Computed values

Task: estimate the r2SCAN-L result for orthorhombic InGa2AlSbAs3 (space group Amm2).
Answer: E_mix (ref. InGa2AlSb4 and InGa2AlAs4, both Amm2) 44.56 meV atom⁻¹